Formula	Symmetry	System	Method	Remark	Result
Ga3InO6	Cm, No. 8	neutral O monovacancy (site 1 of 6), 30-atom cell, chemical potentials of the pure elements	RPBE	doubtful: it includes the strain energy of another functional's geometry	ΔEf 3.56 eV
Ba2SrSi6	P-3m1	-	PET-OMat-S (machine-learned potential)	-	volume 25.0 A^3/atom
La4Sn3	I-43d, No. 220	-	MACE-MPA-0 (machine-learned potential)	-	volume 33.5 A^3/atom
copper monotelluride	-	neutral Te on the Cu site in a sheet, 32-atom supercell	PBE	doubtful	workfunction 4.70 eV
CNTi2	R-3m, No. 166	(11-20) facet, film 4.5 angstroms in thickness	PET-OMat-S (machine-learned potential)	-	E_surf 3.26 J/m²
Ni3RuSi8	Pm-3m	-	r2SCAN	doubtful: it includes the strain energy of another functional's geometry	enthalpy of mixing ΔH_mix from the Fm-3m end members NiSi2 and RuSi2 -59.00 meV atom⁻¹
CdZnSe2	P3m1	(11-20) surface, 8.3 Å film	PBE	doubtful: it includes the strain energy of another functional's geometry	E_surf 0.20 J/m²
HfN4Si2	Pm, No. 6	-	PBE	doubtful: it includes the strain energy of another functional's geometry	ΔHf -1.15 eV atom⁻¹
α-tin selenide	Pnma, No. 62	freestanding sheet, 3-layer slab	optB88-vdW	doubtful	hole effective mass (harmonic mean over directions) 0.325 m0
CdLi4P2	R-3m, No. 166	-	PBE	-	softest optical mode frequency at q = 0 (negative if unstable) 56.19 cm-1
sodium hexafluoroarsenate	Fm-3m, No. 225	(001) facet, film 8.1 angstroms in thickness	HSE06	-	CBM depth below vacuum 3.99 eV
CsO9W3	P6/mmm, No. 191	neutral O monovacancy (4-fold site), 26-atom cell, chemical potentials of the pure elements	PBE	doubtful: it includes the strain energy of another functional's geometry	ΔEf 4.99 eV
NbPdS6Ta	Cm, No. 8	-	PBE+D3(BJ)	-	a-axis lattice constant 11.56 Å; lattice parameter b 3.240 Å; unit-cell parameter c 9.819 Å; volumetric mass density 5.696 g/cm³; mean nearest-neighbour distance 2.399 Å; angle between the a and c axes of the conventional cell 114.8 °
CsHgSb	P63/mmc	Te substituting for Sb, 1 in 8	PBEsol	-	substitutional energy -0.37 eV
Bi3SbTe6	Cm, No. 8	neutral Te monovacancy (site 4 of 6), 30-atom supercell	HSE06@PBE	-	calculated largest eigenvalue gap in the neighborhood of the Fermi level 0.502 eV; calculated HOMO-LUMO energy gap ΔEHL 0.502 eV
AgCo	-	film, in (11-20) orientation,, ~8 Å thick	RPBE	-	D(E) averaged from about 0.2 eV below to about 0.2 eV above EF 1.000 states/eV per atom; spin polarization ratio near the Fermi energy -66.68 %; max. atomic spin moment ms 1.792 μB